At the B2GP-PLYP-D3(BJ)//ωB97X-D3(BJ) level, the gas-phase dissociative ionization e⁻ + GeCl2(NEtMe) → GeCl(NEtMe) + Cl⁺ + 2 e⁻ (remark: not checked against measurements) shows a thermochemical threshold energy at 0 K of 14.83 eV.